DFT results

Mn4WTi5 (P4/mmm, tetragonal), under an applied pressure of 8 GPa | PBEsol | density of states within about 0.2 eV of the Fermi energy: 1.086 states/eV per atom